According to r2SCAN, CaLa3Co (Pm-3m, No. 221) has a real part of the relative permittivity at 633 nm of -0.22 and an imaginary part of the relative permittivity at 633 nm of 16.
At the r2SCAN+rVV10 shifted to the HSE06 gap level, Na2CeAcTe4 (P2/m, No. 10) shows a theoretical E_onset − E_g of 0.88 eV, a direct-transition absorption onset at α = 10 × 10⁴ cm⁻¹ of 3.68 eV, an absorption coefficient at 589 nm from direct transitions of 0.00 per μm and a maximum theoretical PV efficiency for a 0.5-micrometer-thick absorber (direct absorption only) of 5.9 %.
At the r2SCAN+rVV10 level, K3Bi2PuS6 (C2/m, No. 12) shows a Bader partial charge averaged over K sites of 0.80 e, a Bader partial charge averaged over Bi sites of 1.38 e, a Bader partial charge averaged over Pu sites of 1.83 e and a Bader partial charge averaged over S sites of -1.17 e.
At the r2SCAN level, Sc3Sb2Se (Immm, No. 71) shows a second-order elastic constant C11 of 131 GPa, a second-order elastic constant C12 of 26.1 GPa, a second-order elastic constant C13 of 64.3 GPa, a second-order elastic constant C22 of 172 GPa, a second-order elastic constant C23 of 24.8 GPa and a second-order elastic constant C33 of 137 GPa.
According to r2SCAN, YCo3 (Pmmn, No. 59) has a Co–Co nearest-neighbor distance of 2.33 angstrom and an Y–Co nearest-neighbor distance of 2.83 angstrom.
At the r2SCAN level, Ag2Sc2PuS6 (C2/m, No. 12) shows an Ag–S nearest-neighbor distance of 2.51 angstrom, a Sc–S nearest-neighbor distance of 2.58 angstrom and a Pu–S nearest-neighbor distance of 2.67 angstrom.
According to HSE06, Rb2Na2ZrTe4 (C222, No. 21) has a theoretical bandgap of 2.4 eV.
At the r2SCAN+U level, Li2MnV(P2O7)2 (P1, No. 1) shows a magnetization M of 0.3 μ_B/atom.